Computed values

| crystal | system | method | remark | reverse barrier referenced to the products adsorbed separately [eV] |
|---|---|---|---|---|
| O abstraction from HCOOH* to give CHOH* and O* on Ru(10-15) bearing 1.8 PhEt per nm² | 1.69 nm² cell, PhEt: ethylbenzene | optB88-vdW//rev-vdW-DF2 | the same calculation in rev-vdW-DF2 missed its lab check on clean surfaces' barriers | 1.43 |
| decomposition of Si$_{3}$H$_{8}$* to SiH$_{3}$SiHSiH$_{3}$* + H* over Ni/Si-terminated NiSi(111) in the presence of coadsorbed PF$_{3}$ (2.6 nm⁻²) | slab area 1.16 × 10⁻¹⁴ cm² per cell | rev-vdW-DF2 | this method missed its lab check on clean surfaces' barriers | 1.52 |